Simulation summary

| Crystal | Space group | Method | Wavenumber of the lowest-lying optical phonon at the Brillouin zone centre (negative if imaginary) [1/cm] |
|---|---|---|---|
| Na6MgSn2 | C2/m | DFT (PBEsol) | 41.56 |
| BaCa2Mg | P4mm | PET-OMat-S (machine-learned potential) | 69.38 |
| V2ZnN | R-3m | DFT (PBEsol) | 128.7 |
| monoclinic HfZrV2S8 | C2/m | rVV10 | -94.67 |
| rhombohedral MgPb3S4 | R-3m | PET-MAD-S 1.6 (machine-learned potential) | 37.61 |
| In4GaP5 | I-4m2 | SevenNet-0 (machine-learned potential) | 52.04 |
| Mg2Sc2Ir4B | I4/mmm | SevenNet-0 (machine-learned potential) | 61.93 |
| cubic TiAuAl | F-43m | PET-OMAD-S (machine-learned potential) | 227.5 |
| tetragonal CsTl2NbTe4 | I-42m | SevenNet-l3i5 (machine-learned potential) | 14.37 |
| rhombohedral NiAgCu2 | R3m | EAM (force field) | 32.07 |
| tetragonal CaRh2Al2 | P4/nmm | DFT (PBEsol) | 59.06 |
| orthorhombic FeZn2 | Cmcm | DFT (PBEsol) | 85.62 |
| trigonal Sc3RhCu2 | P-3m1 | SevenNet-l3i5 (machine-learned potential) | 53.61 |
| CaFePN | P4/nmm | r2SCAN meta-GGA | 160.8 |
| tetragonal Sc3Pt2In | P4/mmm | PET-OMat-S (machine-learned potential) | 48.92 |
| RhCo2Ni | P3m1 | SevenNet-0 (machine-learned potential) | 70.36 |
| Ag3Cu2Al3 | R3m | EAM (force field) | 34.19 |
| rhombohedral CdHg3ZnTe5 | R3m | Stillinger-Weber (force field) | 22.82 |
| monoclinic Nb2NiGe2 | C2/m | PET-OMat-S (machine-learned potential) | 98.74 |
| hexagonal La3IrNi2Zn3 | P-62m | DFT (PBEsol) | 58.83 |
| tetragonal Cr8Rh | I4/mmm | PET-OMat-S (machine-learned potential) | 119.7 |
| Hg4ZnSe2Te3 | Imm2 | Stillinger-Weber (force field) | 32.79 |
| orthorhombic MgInBi | Pnma | PET-OMat-S (machine-learned potential) | 22.51 |
| monoclinic Sn2BiSbTe5 | Cm | PET-OMat-S (machine-learned potential) | 11.38 |
| orthorhombic Al2BiSbO8 | Cmmm | DFT (PBEsol) | 99.59 |
| monoclinic Co5Pt2 | C2/m | EAM (force field) | 81.07 |
| monoclinic AuPS2 | Pm | PET-OMat-S+D3(BJ) (machine-learned potential) | 94.97 |
| rhombohedral Zr5C4 | R-3m | DFT (PBEsol) | 71.44 |
| TiCoSn | Pnma | SevenNet-l3i5 (machine-learned potential) | 62.32 |
| orthorhombic Hf2Au8Zn | Immm | PET-OMat-S (machine-learned potential) | -39.45 |
| trigonal NaLiCuF6 | P312 | SevenNet-0 (machine-learned potential) | 71.32 |
| rhombohedral Sc4Pd2CuIn | R-3m | MACE-MPA-0 (machine-learned potential) | -29.25 |